Calculated properties

PBEsol ΔSCF on HSE06 geometries predicts that a Si atom (bonded to 4 O at 1.58 to 1.66 Å; 4.4 Å from the defect's centre; 2.4 Å into the amorphous SiO2 from the interface at the N face (000-1) of GaN) at interstitial H (charge -1; 4.0 Å into the amorphous SiO2 from the interface at the N face (000-1) of GaN) in a stack of SiO2 on polar GaN surfaces (remark: atoms' shifts narrowly missed their lab check; one small model of the interface; atoms move off their sites; the frozen core made Si's shifts 12% too large in test molecules) has a final-state (screening) contribution to the Si 2p binding energy shift relative to the same atom in the defect-free structure of 0.01 eV.
PBEsol ΔSCF on HSE06 geometries gives a Si atom (bonded to 4 Si at 2.34 to 2.58 Å; 2.1 Å from the defect's centre; 6.3 Å into the Si from the interface) at a Si vacancy (charge -1; spin moment 1 μB; 7.7 Å into the Si from the interface) in a stack of 1.5% biaxially compressed SiO2/Si(001) (remark: atoms' shifts narrowly missed their lab check; one small model of the interface; the frozen core made Si's shifts 12% too large in test molecules) a Si 2p final-state shift, referenced to the mean peak position in the interior of the pristine Si of -0.16 eV.